Simulation summary

Fe2PrGe2 (space group I4/mmm, #139) | DFT (r2SCAN) (remark: 4f levels left out) | calculated band gap: 0.00 eV
WTiSi (space group P-62m, #189) | DFT (r2SCAN) | calculated band gap: 0.00 eV
ordered GaSb0.75As0.25 (space group I-42m, #121) | DFT (r2SCAN) | calculated band gap: 0.43 eV; vs expt.: GaSb0.75As0.25 (alloy, F-43m): band gap = 0.68 eV (polycrystal, 300 K, optical)
Y3Gd5O12 (space group I212121, #24) | hybrid DFT (HSE06) | calculated band gap: 5.30 eV
Li2KAsSe4 (space group I-42m, #121) | DD-r2SCANH with spin-orbit coupling | calculated band gap: 2.33 eV
rock-salt SrO (space group Fm-3m) | G0W0 with spin-orbit coupling | calculated band gap: 5.60 eV; vs expt.: band gap = 5.8 eV
Mo20B11Cl (space group P422, #89), ISPIN = 1 | DFT (r2SCAN) | calculated band gap: 0.00 eV
Y36W5SeO72 (space group P-1) | hybrid DFT (HSE06) | calculated band gap: 4.46 eV